Calculated properties

DFT-r2SCAN gives Heusler InZrCu2 a density of 8.49 g/cm³, an energy above competing phases of -30 meV/atom, a cohesive energy of 4.25 eV/atom and a states at Fermi level of 0.32 per eV per atom.

an optimally tuned hybrid (PBE-based) gives BiAgCs2Cl6 double perovskite a tuned share of exact exchange at short range of 40.7 % and a spread of the Wannier function that it's tuned on of 1.63 Å².

r²SCAN+rVV10 predicts that Rb2MgCdI6 in Fm-3m has a mean electron mass of 0.20 m_e.

DFT-r2SCAN gives NaC4N3 in P6322 a density of 1.56 g/cm³, an energy above competing phases of 353 meV/atom and a cohesive energy of 5.57 eV/atom.

DFT-HSE06 gives Sc2C3N6 in C2/m a calculated least direct gap of 4.02 eV.

DFT-r2SCAN gives NbHoBa2O6 in Fm-3m a density of 6.94 g/cm³ and an energy above competing phases of -72 meV/atom.

DFT-r2SCAN gives Co2MnNb in Fm-3m a volume of 13.3 Å³/atom.

r²SCAN+rVV10 gives TlGeSbTe3 in P3m1 a net moment of 0.00 μB/atom.

perturbation theory (PBEsol) gives HoKS2 in R-3m (temperature: 300, carriers: holes, doping: 19) an electronic permittivity, as AMSET was given it of 5.1.

DFT-r2SCAN predicts that NiSi2P3 in Cmc21 has an energy of formation of -0.29 eV/atom.

r²SCAN+rVV10 predicts that Ag2BaGeSe4 in I222 has a mean electron mass of 0.44 m_e.

r²SCAN+rVV10 with independent particles and HSE06's gap, where absorption reaches 1 per μm predicts that SnInCl3 in Cmc21 has a photon energy at which absorption reaches 1 per μm of 2.60 eV.

DFT-r2SCAN predicts that Zr2GaSb3 in P-4m2 has a density of 7.57 g/cm³, an energy above competing phases of -23 meV/atom, a cohesive energy of 4.30 eV/atom and a states at Fermi level of 0.32 per eV per atom.

DFT-r2SCAN predicts that WCoP in P4/nmm has a density of 12.51 g/cm³, an energy above competing phases of 90 meV/atom, a cohesive energy of 5.64 eV/atom and a states at Fermi level of 0.47 per eV per atom.

DFT-PBEsol predicts that La2Ni2I in Ama2 has a net moment of 0.00 μB/atom.

DFT-HSE06 gives HfBaF6 in R-3 a calculated band gap of 9.74 eV.

DFT-r2SCAN gives Sr4Zr3C10N20 in P2221 a net moment of 0.00 μB/atom.

r²SCAN, from the optical spectrum predicts that Cu6BaAs2 in P4/mmm has a plasma energy of the free electrons of 4.45 eV.

DFT-HSE06 gives CsZnPS4 in I-4 a calculated band gap of 4.00 eV.

DFT-r2SCAN predicts that AlNaF4 in P21/c has a density of 3.06 g/cm³, an energy above competing phases of 11 meV/atom and a cohesive energy of 4.97 eV/atom.

DFT-r2SCAN predicts that W2B7 in P63/mmc has a net moment of 0.00 μB/atom.

DFT-PBEsol predicts that SbSeS in P3m1 has a volume of 24.1 Å³/atom.

GW (G0W0 from r²SCAN) predicts that RhAsO4 in I41md has a calculated band gap of 1.18 eV.

DFT-r2SCAN gives UN2 in Fm-3m an energy of formation of -1.56 eV/atom.